Computed values

Task: estimate the harmonic transition-state theory on r²SCAN+rVV10//rev-vdW-DF2 result for AlF$_2$I* dissociation to AlFI* + F* on the IrAl(110) surface exposing both Al and Ir (remark: the same calculation in rev-vdW-DF2 missed its lab check on barriers).
Answer: log10 of the reverse rate coefficient in s⁻¹ per surface site at 300 °C, for unit coverages of the reacting species 10.1 and log10 of the reactive sticking coefficient at 300 °C 0.0

Q: What does harmonic transition-state theory on rev-vdW-DF2 give for the elementary step Al(CH$_3$)$_2$ClF* + TiF$_3$* → Ti(CH$_3$)F$_3$* + Al(CH$_3$)ClF* on Al-terminated Al$_3$Ti(110) (remark: this method missed its lab check on barriers)?
A: The log10 of the reverse rate coefficient in s⁻¹ per surface site at 300 °C, for unit coverages of the reacting species is -2.9.

Task: estimate the harmonic transition-state theory on rev-vdW-DF2 result for the elementary step Ta(CH$_3$)$_3$Cl$_2$* + AlH(CH$_3$)$_2$* → Ta(CH$_3$)$_3$Cl* + AlH(CH$_3$)$_2$Cl* on Al-terminated Al$_3$Ta(110) (remark: this method missed its lab check on barriers; DFT didn't follow the whole path).
Answer: log10 of the reverse rate coefficient in s⁻¹ per surface site at 300 °C, for unit coverages of the reacting species -5.5

Q: What does harmonic transition-state theory on RPBE//rev-vdW-DF2 give for the reaction Ti(N(CH3)2)3(Cp)* → Ti(CH3NCH2)(N(CH3)2)2(Cp)* + H* on Al-terminated γ-TiAl(110)?
A: The log10 of the reverse rate coefficient in s⁻¹ per surface site at 300 °C, for unit coverages of the reacting species is 4.1 and the log10 of the reactive sticking coefficient at 300 °C is -25.0.

Q: What does harmonic transition-state theory on r²SCAN+rVV10//rev-vdW-DF2 give for the reaction NbCp(CO)4* + H* → Nb(CO)4* + CpH* on Si-terminated NbSi2(10-12) (remark: the same calculation in rev-vdW-DF2 missed its lab check on barriers; the surface itself rearranges; the saddle is only one stage's, and another may be higher; the barrier may be far too high, as the path may not begin at the reactant's lowest pose; DFT didn't follow the whole path)?
A: The log10 of the reverse rate coefficient in s⁻¹ per surface site at 300 °C, for unit coverages of the reacting species is -9.4.

Q: What does harmonic transition-state theory on RPBE//rev-vdW-DF2 give for the reaction SiCl3N(CH3)2* → SiCl2N(CH3)2* + Cl* on Si-terminated ZrSi2(021) (axes c < a < b)?
A: The log10 of the reverse rate coefficient in s⁻¹ per surface site at 300 °C, for unit coverages of the reacting species is -3.9 and the log10 of the reactive sticking coefficient at 300 °C is -16.0.

Q: What does harmonic transition-state theory on RPBE//rev-vdW-DF2 give for the bond scission of adsorbed C$_2$H$_6$ that gives C$_2$H$_5$* and H* on molybdenum (111)?
A: The log10 of the reverse rate coefficient in s⁻¹ per surface site at 300 °C, for unit coverages of the reacting species is 6.3 and the log10 of the reactive sticking coefficient at 300 °C is -9.5.

Task: estimate the harmonic transition-state theory on RPBE//rev-vdW-DF2 result for the reaction CoH(PF3)* → Co(PF3)* + H* on Co(0001) (remark: a bond is so stretched that an adsorbate may be little more than its pieces; a ligand is bound by another atom than usual).
Answer: log10 of the reverse rate coefficient in s⁻¹ per surface site at 300 °C, for unit coverages of the reacting species 11.3

Q: What does harmonic transition-state theory on RPBE//rev-vdW-DF2 give for the reaction Ru(C2H5)Cl3* + H* → RuCl3* + C2H6* on Al-terminated RuAl(100) (remark: a bond is so stretched that an adsorbate may be little more than its pieces)?
A: The log10 of the reverse rate coefficient in s⁻¹ per surface site at 300 °C, for unit coverages of the reacting species is 5.9.

Q: What does harmonic transition-state theory on RPBE//rev-vdW-DF2 give for the reaction SiH2OC(CH3)(CHC(CH3)(O))* → acac* + SiH2* on Ir(211) (acac: acetylacetonate) (remark: the saddle has no imaginary mode on a rigid slab; the barrier may be too low, as DFT didn't follow the whole path)?
A: The log10 of the reverse rate coefficient in s⁻¹ per surface site at 300 °C, for unit coverages of the reacting species is 3.7.

Q: What does harmonic transition-state theory on r²SCAN+rVV10//rev-vdW-DF2 give for the reaction CH3C(CH2)(CH3)N* → CH3C(CH3)N* + CH2* on Si-terminated TaSi2(10-12) (remark: the same calculation in rev-vdW-DF2 missed its lab check on barriers; the surface itself rearranges; the barrier may be far too high, as the path may not begin at the reactant's lowest pose)?
A: The log10 of the reverse rate coefficient in s⁻¹ per surface site at 300 °C, for unit coverages of the reacting species is 2.6.

Task: estimate the harmonic transition-state theory on RPBE//rev-vdW-DF2 result for the reaction cyclo[CH(Si)CHCHCHCH]* → (Cp)* + Si* on Sc/Si-terminated ScSi(010) (axes c < a < b) (remark: the program warned about an electronic state; the saddle has no imaginary mode on a rigid slab).
Answer: log10 of the reverse rate coefficient in s⁻¹ per surface site at 300 °C, for unit coverages of the reacting species -3.5

Q: What does harmonic transition-state theory on r²SCAN+rVV10//rev-vdW-DF2 give for the reaction CoCp(CO)2* → Co(cyclo[CCHCHCHCH])(CO)2* + H* on Co/Si-terminated CoSi(100) (remark: the same calculation in rev-vdW-DF2 missed its lab check on barriers; the energy of spin polarization is rev-vdW-DF2's; the slab's lower magnetic state isn't used)?
A: The log10 of the reverse rate coefficient in s⁻¹ per surface site at 300 °C, for unit coverages of the reacting species is 9.9.

Q: What does harmonic transition-state theory on optB88-vdW//rev-vdW-DF2 give for the reaction SiH3SiH2SiH2* → SiH2SiH2* + SiH3* on Si-terminated Mo3Si(110) (remark: the same calculation in rev-vdW-DF2 missed its lab check on barriers)?
A: The log10 of the reverse rate coefficient in s⁻¹ per surface site at 300 °C, for unit coverages of the reacting species is 3.5.

Q: What does harmonic transition-state theory on RPBE//rev-vdW-DF2 give for the reaction H2* → 2 H* on Ru(10-15) precovered with 11.8 O per nm² (1.35 nm² cell) (remark: the search may have missed a lower arrangement of the layer; no saddle, and the path may rise further)?
A: The log10 of the reverse rate coefficient in s⁻¹ per surface site at 300 °C, for unit coverages of the reacting species is 13.0 and the common logarithm of the reaction probability per surface collision from the gas phase at 300 °C, layer blocking not included is -4.4.

Q: What does harmonic transition-state theory on r²SCAN+rVV10//rev-vdW-DF2 give for the reaction Ti(C6H6)2* → Ti(cyclo[CCHCHCHCHCH])(C6H6)* + H* on Si-terminated C54-TiSi2(111) precovered with 15.4 Si per nm² (1.82 nm² of surface per periodic cell) (remark: the same calculation in rev-vdW-DF2 missed its lab check on clean surfaces' barriers; the surface itself rearranges; the layer rearranges into a lower form than its reference; the barrier may be too high, as the path starts above the reactants' lowest state; the layer is metastable; the barrier may be too low, as DFT didn't follow the whole path)?
A: The log10 of the reverse rate coefficient in s⁻¹ per surface site at 300 °C, for unit coverages of the reacting species is -4.7.

Q: What does harmonic transition-state theory on RPBE//rev-vdW-DF2 give for CCCCC(ads) → CCCC(ads) + C(ads) on mixed-terminated (Al/Sc) Al$_3$Sc(111) (remark: an adsorbed atom has sunk below the surface)?
A: The log10 of the reverse rate coefficient in s⁻¹ per surface site at 300 °C, for unit coverages of the reacting species is 0.5.

Q: What does harmonic transition-state theory on r²SCAN+rVV10//rev-vdW-DF2 give for the reaction Al(CH3)2* + CuI* → Al(CH3)2I* + Cu* on Al-terminated θ-CuAl2(001) (remark: the same calculation in rev-vdW-DF2 missed its lab check on barriers; the surface itself rearranges)?
A: The log10 of the reverse rate coefficient in s⁻¹ per surface site at 300 °C, for unit coverages of the reacting species is 4.8.

Q: What does harmonic transition-state theory on RPBE//rev-vdW-DF2 give for CHNH$_2$* dissociation to CNH$_2$* + H* on the Ti$_5$Si$_3$(0001) surface exposing both Si and Ti (remark: its magnetic state may differ from rev-vdW-DF2's; the program warned about an electronic state)?
A: The log10 of the reverse rate coefficient in s⁻¹ per surface site at 300 °C, for unit coverages of the reacting species is -0.9.

Task: estimate the harmonic transition-state theory on r²SCAN+rVV10//rev-vdW-DF2 result for the surface reaction MoOCl$_4$_ads + Si_ads → MoOCl$_3$_ads + SiCl_ads on Si-terminated Mo$_5$Si$_3$(110) (remark: the same calculation in rev-vdW-DF2 missed its lab check on barriers; a bond is so stretched that an adsorbate may be little more than its pieces).
Answer: log10 of the reverse rate coefficient in s⁻¹ per surface site at 300 °C, for unit coverages of the reacting species -6.3

Task: estimate the harmonic transition-state theory on optB88-vdW//rev-vdW-DF2 result for the surface reaction HI_ads + F_ads → HF_ads + I_ads on Rh(111) (remark: the same calculation in rev-vdW-DF2 missed its lab check on barriers; no saddle, as the path falls straight to the products).
Answer: log10 of the reverse rate coefficient in s⁻¹ per surface site at 300 °C, for unit coverages of the reacting species -2.0

Task: estimate the harmonic transition-state theory on rev-vdW-DF2 result for the reaction Mo((CH3)3CN)(NH3)* → Mo((CH3)3CNH)(NH2)* on Mo/N-terminated β-Mo2N(001) (remark: this method missed its lab check on barriers; the program warned about an electronic state).
Answer: log10 k$_b$(300 °C) in s⁻¹, backward reaction -4.6

Task: estimate the harmonic transition-state theory on RPBE//rev-vdW-DF2 result for splitting of chemisorbed CH$_2$OH into adsorbed CHOH and a hydrogen adatom on Si-terminated MoSi$_2$(112) with the tetragonal structure (remark: the surface itself rearranges; the barrier may be too low, as DFT didn't follow the whole path).
Answer: log10 of the reverse rate coefficient in s⁻¹ per surface site at 300 °C, for unit coverages of the reacting species 2.4

Task: estimate the harmonic transition-state theory on RPBE//rev-vdW-DF2 result for SiHCl$_3$* -> SiHCl$_2$* + Cl* on RhSi(011) with the MnP structure, Si-terminated, in the b < a < c setting (remark: the path may rise further; only an estimate, as no saddle converged).
Answer: log10 of the reverse rate coefficient in s⁻¹ per surface site at 300 °C, for unit coverages of the reacting species -0.1 and log10 of the reactive sticking coefficient at 300 °C -8.3